According to HISS + one-dimensional multiphonon theory with HSE06 coupling, S on O's site in monoclinic HfO2 (P21/c) (on the O site with 3 Hf neighbours at a mean 2.08 Å, net spin 1 μB at charge +3 and 0 μB at charge +2) (remark: it has rearranged away from the named sites; one charge is never the lowest (negative U); the host also self-traps holes; the repulsion is overstated; such values missed their lab check badly, and real capture can be far faster) has a hole-capture cross section of the +2 charge state at room temperature, direct multiphonon process of 1.8e-22 cm².